First-principles data

At the transition-state theory on ωB97M-V//PBE0-D3(BJ) level, the gas-phase reaction SiH3(NEt2) + NH3 → SiH3(NH2) + HNEt2 (remark: not checked against measurements; the barrier from the reactants' complex may be much higher) shows a log10 k_eff (s⁻¹) per molecule at 100 Pa co-reactant pressure and 200 °C of -10.7, a log10 k_eff (s⁻¹) per molecule at 100 Pa co-reactant pressure and 300 °C of -8.6 and a log10 k_eff (s⁻¹) per molecule at 100 Pa co-reactant pressure and 400 °C of -7.1.